Within LAK, monoclinic In2AlPSb2 [Cm] (under 1 GPa) is found to have a calculated direct gap E_g,dir of 1.079 eV.
Within GFN1-xTB (tight binding), WSSe [P-6m2] (+3.6% shear strain between [1-100] and [0001]) (remark: doubtful: it relaxed to a cell whose proportions differ from the given one's by over 8%) is found to have a strain energy of 1.034 meV atom⁻¹ and a shear stress σ_s of 0.476 GPa.